Computed values

Y8S7 (Fm-3m, #225) was studied in r2SCAN, where its Y 4d projected DOS at the Fermi level (states/eV per Y atom) equals 0.85 and its S 3p projected DOS at the Fermi level (states/eV per S atom) equals 0.083.